Calculated properties

Calculations on Sr5MnFe4O10 (space group Fmmm) with r2SCAN+U yield a per-atom electron population of the occupied Mn(3d) states of 5.2, an occupied Mn 3d band centre relative to the VBM of -3.37 eV, a per-atom electron population of the occupied Fe(3d) states of 6.1, an occupied Fe 3d band centre relative to the VBM of -4.62 eV, a per-atom electron population of the occupied O(2p) states of 5.3 and an occupied O 2p band centre relative to the VBM of -3.55 eV.

Calculations on ScPdZn2 (space group Cmcm) with r2SCAN meta-GGA yield a per-atom electron population of the occupied Sc(3d) states of 2.0, a barycentre of the filled part of the Sc 3d band referenced to the Fermi energy of -2.00 eV, a per-atom electron population of the occupied Pd(4d) states of 9.5, a barycentre of the filled part of the Pd 4d band referenced to the Fermi energy of -3.61 eV, a per-atom electron population of the occupied Zn(3d) states of 10 and a barycentre of the filled part of the Zn 3d band referenced to the Fermi energy of -7.37 eV.

Calculations on UPdSi (space group Pnma) with r2SCAN meta-GGA yield a per-atom electron population of the occupied U(6d) states of 2.7, a barycentre of the filled part of the U 6d band referenced to the Fermi energy of -2.90 eV, a per-atom electron population of the occupied U(5f) states of 2.9, a barycentre of the filled part of the U 5f band referenced to the Fermi energy of -0.64 eV, a per-atom electron population of the occupied Pd(4d) states of 9.1 and a barycentre of the filled part of the Pd 4d band referenced to the Fermi energy of -3.91 eV.

Calculations on BaZnBe2O4 (space group P-62c) with r2SCAN meta-GGA yield a per-atom electron population of the occupied Ba(5p) states of 5.8, an occupied Ba 5p band centre relative to the VBM of -10.52 eV, a per-atom electron population of the occupied Zn(3d) states of 9.9, an occupied Zn 3d band centre relative to the VBM of -5.28 eV, a per-atom electron population of the occupied O(2p) states of 5.2 and an occupied O 2p band centre relative to the VBM of -2.30 eV.

Calculations on Ta2Ru3Ga (space group P4/mmm) with r2SCAN meta-GGA yield a per-atom electron population of the occupied Ta(5d) states of 3.7, a barycentre of the filled part of the Ta 5d band referenced to the Fermi energy of -3.88 eV, a per-atom electron population of the occupied Ru(4d) states of 7.3, a barycentre of the filled part of the Ru 4d band referenced to the Fermi energy of -3.49 eV, a per-atom electron population of the occupied Ga(4s) states of 1.0 and a barycentre of the filled part of the Ga 4s band referenced to the Fermi energy of -8.12 eV.

With r2SCAN+rVV10, we obtain for TeSeBr (space group Cmcm) a per-atom electron population of the occupied Te(5s) states of 2.0, a barycentre of the filled part of the Te 5s band referenced to the Fermi energy of -11.39 eV, a per-atom electron population of the occupied Te(5p) states of 3.4, a per-atom electron population of the occupied Se(4p) states of 4.3, a barycentre of the filled part of the Se 4p band referenced to the Fermi energy of -3.18 eV and a per-atom electron population of the occupied Br(4p) states of 5.3.

With r2SCAN+rVV10, we obtain for Nd5CuBi3 (space group P6_3/mcm) a per-atom electron population of the occupied Nd(5d) states of 2.3, a barycentre of the filled part of the Nd 5d band referenced to the Fermi energy of -1.78 eV, a per-atom electron population of the occupied Cu(3d) states of 9.7, a barycentre of the filled part of the Cu 3d band referenced to the Fermi energy of -3.16 eV, a per-atom electron population of the occupied Bi(6s) states of 1.6 and a barycentre of the filled part of the Bi 6s band referenced to the Fermi energy of -11.02 eV.

With r2SCAN+rVV10, we obtain for VSe3 (space group P21/m) a per-atom electron population of the occupied V(3d) states of 3.8, a barycentre of the filled part of the V 3d band referenced to the Fermi energy of -2.02 eV, a per-atom electron population of the occupied Se(4p) states of 4.3 and a barycentre of the filled part of the Se 4p band referenced to the Fermi energy of -3.49 eV.

Calculations on Pb2(CO3)Cl2 (space group P4/mbm) with r2SCAN meta-GGA yield a per-atom electron population of the occupied O(2p) states of 4.7, an occupied O 2p band centre relative to the VBM of -3.36 eV, a per-atom electron population of the occupied Cl(3p) states of 5.5 and an occupied Cl 3p band centre relative to the VBM of -1.45 eV.

With r2SCAN meta-GGA, we obtain for ZrNi4Zn8 (space group I4/mmm) a per-atom electron population of the occupied Zr(4d) states of 3.6, a barycentre of the filled part of the Zr 4d band referenced to the Fermi energy of -2.09 eV, a per-atom electron population of the occupied Ni(3d) states of 9.0, a barycentre of the filled part of the Ni 3d band referenced to the Fermi energy of -1.83 eV, a per-atom electron population of the occupied Zn(3d) states of 10 and a barycentre of the filled part of the Zn 3d band referenced to the Fermi energy of -7.42 eV.

Calculations on Rb2CuCl3F (space group Amm2) with r2SCAN+U+rVV10 yield a per-atom electron population of the occupied Rb(4p) states of 6.0, an occupied Rb 4p band centre relative to the VBM of -8.83 eV, a per-atom electron population of the occupied Cu(3d) states of 9.3, an occupied Cu 3d band centre relative to the VBM of -3.46 eV, a per-atom electron population of the occupied Cl(3p) states of 5.6 and an occupied Cl 3p band centre relative to the VBM of -1.54 eV.

Calculations on PbSbF7 (space group P-1) with r2SCAN+rVV10 yield a per-atom electron population of the occupied Pb(6s) states of 1.9, an occupied Pb 6s band centre relative to the VBM of -3.76 eV, a per-atom electron population of the occupied Pb(6p) states of 0.6, an occupied Pb 6p band centre relative to the VBM of -2.72 eV, a per-atom electron population of the occupied Sb(5s) states of 0.6 and an occupied Sb 5s band centre relative to the VBM of -8.12 eV.

Calculations on SrSe4Br6 (space group P-1) with r2SCAN+rVV10 yield a per-atom electron population of the occupied Se(4p) states of 3.7, a per-atom electron population of the occupied Br(4p) states of 5.4 and an occupied Br 4p band centre relative to the VBM of -1.51 eV.

With r2SCAN meta-GGA, we obtain for RhAl6 (space group Cmcm) a per-atom electron population of the occupied Rh(4d) states of 8.5, a barycentre of the filled part of the Rh 4d band referenced to the Fermi energy of -4.19 eV, a per-atom electron population of the occupied Al(3p) states of 2.1 and a barycentre of the filled part of the Al 3p band referenced to the Fermi energy of -4.70 eV.

With r2SCAN meta-GGA, we obtain for Pt15AgZn4 (space group P4/mmm) a per-atom electron population of the occupied Pt(5d) states of 9.0, a barycentre of the filled part of the Pt 5d band referenced to the Fermi energy of -3.31 eV, a per-atom electron population of the occupied Ag(4d) states of 9.8, a barycentre of the filled part of the Ag 4d band referenced to the Fermi energy of -4.64 eV, a per-atom electron population of the occupied Zn(3d) states of 10 and a barycentre of the filled part of the Zn 3d band referenced to the Fermi energy of -7.18 eV.

Calculations on K2AgVS4 (space group Fddd) with r2SCAN+rVV10 yield a per-atom electron population of the occupied S(3p) states of 4.8 and an occupied S 3p band centre relative to the VBM of -2.27 eV.